According to r2SCAN meta-GGA, Sc₂Zn₂O₅ (No. 164) has a directionally averaged hole effective mass (harmonic mean) of 1.344 m_0.
At the PET-OMat-S (machine-learned potential) level, a neutral Zn vacancy defect in MnNi₂Zn (No. 225) (32-atom supercell, elemental reference states) shows a ΔE_f of 2.13 eV.
According to SevenNet-l3i5+D3(BJ) (machine-learned potential), a neutral Ga vacancy defect (site 5 of 5) in InGa₅Sb₆ (No. 156) (36-atom supercell, elemental reference states) has a ΔE_f of 1.12 eV.
According to GGA-PBEsol, Cd3Zn3Te3SSe2 (Cm) has a volume per atom of 27.2 A^3/atom.
According to GGA-PBEsol, a neutral Mg vacancy defect in BaMgPt₂Zn (No. 119) (supercell size: 25 atoms) has a density of states N(E) averaged over approximately E_F ± 0.4 eV of 0.338 states/eV per atom.
At the GGA-PBEsol level, Ti₁₂C₃ON₂ (No. 35) shows a bulk modulus B_0 of 205 GPa.
At the GGA-PBEsol level, a (001)-oriented CrRh₂ surface (No. 141) (5.6 Å thick film) shows a net magnetic moment μ of 0.68 μB per atom.
According to LAK, an Ir dopant on a Si site (site 5 of 5) in carborundum (No. 156) (1 out of 20) (remark: doubtful: the moment doesn't fit the electron count, so bands are partly filled on this k-mesh) has a net spin magnetization integrated over the cell of 0.877 μ_B and a maximum spin magnetic moment on a single atom of 0.416 μ_B.
At the DFT-LDA level, a (110)-oriented U₂PtC₂ surface (No. 139) (7.4 Å thick film) shows a density of states N(E) averaged over approximately E_F ± 0.2 eV of 2.071 states/eV per atom, a spin polarization around the Fermi energy of 68.53 % and a maximum spin magnetic moment on a single atom of 1.096 μ_B.
According to HISS, a S dopant on an O site (next to 1 Ta) in Ta₂VO₆ (No. 12) (1 out of 24) has a calculated widest band gap in the vicinity of the Fermi level of 3.082 eV, a calculated energy gap between occupied and unoccupied states of 3.082 eV, a net spin magnetization integrated over the cell of 12 μ_B and a maximum spin magnetic moment on a single atom of 2.486 μ_B.
At the HSE06 hybrid DFT level, LaNi₂Ga (No. 166) shows a density of states N(E) averaged over approximately E_F ± 0.4 eV of 0.527 states/eV per atom.
At the PBEsol+DMFT level, Cs₄CrSe₄ (No. 121) shows a largest paramagnetic-state d-shell local moment at long times of 2.249 μ_B and a maximum instantaneous local moment of a d shell of 2.678 μ_B.
At the GGA-PBEsol level, a (100)-oriented MgMnPd₆ surface (No. 107) (9.7 Å thick film) shows a net magnetic moment μ of 0.59 μB per atom.
According to HSE06 hybrid DFT, a neutral O vacancy defect (3-fold site) in dilithium sulfate (No. 63) (supercell size: 42 atoms) has a calculated widest band gap in the vicinity of the Fermi level of 7.458 eV and a calculated energy gap between occupied and unoccupied states of 7.458 eV.
At the GGA-PBEsol level, Si substituting for O in rhombohedral BaTiO3 (R3m) (1 in 21) shows an energy of substitution of 9.77 eV.
At the r²SCAN+D3(BJ)-ATM level, Sc₂Ru₃In (No. 65) shows a density of states N(E) averaged over approximately E_F ± 0.2 eV of 0.870 states/eV per atom.
At the r2SCAN meta-GGA level, a neutral Ti antisite on the W site (next to 4 Ta, 3 Ti and 1 W) in TiTaW₂ (No. 164) (supercell size: 36 atoms) shows an average displacement of first-nearest-neighbor atoms away from the defect site of 0.033 Å and a largest atomic shift in the host crystal of 0.042 Å.
At the r2SCAN meta-GGA level, an In dopant on a Ti site (site 2 of 2) in AgCrTiS₄ (No. 3) (1 out of 4) shows an a-axis lattice constant of 6.078 Å, a lattice parameter b of 7.052 Å, a cell parameter along the c axis of 6.444 Å, an average distance from the dopant site to its 6 nearest neighbors of 2.575 Å and a volumetric strain based on volume per atom of 2.689 %.
At the GGA-PBEsol level, a (001)-oriented LiPoO₂Br surface (No. 11) (21.5 Å thick film) shows a γ_surf of 0.79 J/m2.
According to HISS, a S dopant on a Se site (site 2 of 10) in a sheet of Hf₃ZrTiSe₁₀ (1 out of 20) has a calculated widest band gap in the vicinity of the Fermi level of 1.374 eV and a calculated energy gap between occupied and unoccupied states of 1.374 eV.
At the HSE06 hybrid DFT level, the (11-20) surface of Ru5Ni3 (P-6m2) (4.0 Å film) shows a density of states N(E) averaged over approximately E_F ± 0.2 eV of 0.723 states/eV per atom.
According to HSE06 hybrid DFT, a Ga dopant on a Si site (site 1 of 10) in GeSi₁₃C₂ (No. 8) (1 out of 26) has a density of states N(E) averaged over approximately E_F ± 0.4 eV of 0.089 states/eV per atom.
According to HSEsol, a Ge dopant on a Si site in CdI2-type silicon(IV) sulfide (No. 164) (1 out of 9) has a calculated widest band gap in the vicinity of the Fermi level of 1.938 eV and a calculated energy gap between occupied and unoccupied states of 1.938 eV.
According to HSE06 hybrid DFT, a Hg dopant on a Ga site in Y₅Ir₂Ga (No. 69) (1 out of 4) has a density of states N(E) averaged over approximately E_F ± 0.4 eV of 0.747 states/eV per atom.
According to mBEEF, the (11-20) surface of CsAcS2 (R3m) (6.6 Å film) has an electron affinity (EA) of 1.70 eV.
According to HSE06 hybrid DFT, a (100)-oriented Cd₅S₄Se surface (No. 82) (18.6 Å thick film) has a calculated band gap E_g of 1.62 eV.
At the MACE-MPA-0 (machine-learned potential) level, the (001) surface of Mo3Pt2N (P4132) (6.8 Å film) shows a γ_surf of 2.50 J/m2.
According to B3PW91, a Cr dopant on a W site (next to 6 Te) in W₂STe₃ (No. 164) (1 out of 12) has a calculated widest band gap in the vicinity of the Fermi level of 0.916 eV and a calculated energy gap between occupied and unoccupied states of 0.916 eV.
According to HSE06 hybrid DFT, a (10-11)-oriented Co₂ZnSn₄ surface (No. 166) (7.2 Å thick film) has a calculated band gap E_g of 0.00 eV.
According to DFT-LDA, K₂FeGeTe₄ (No. 121) has a maximum spin magnetic moment on a single atom of 3.274 μ_B.
At the PET-OMat-S (machine-learned potential) level, a Fe dopant on a Ru site (site 2 of 2) in Ru₂Si (No. 62) (1 out of 16) shows an energy of substitution of 0.25 eV.
At the GGA-PBEsol level, the (11-20) surface of TaCrGaC (P-3m1) (4.5 Å film) shows a density of states N(E) averaged over approximately E_F ± 0.2 eV of 0.615 states/eV per atom, a spin polarization around the Fermi energy of 0.68 % and a maximum spin magnetic moment on a single atom of 0.597 μ_B.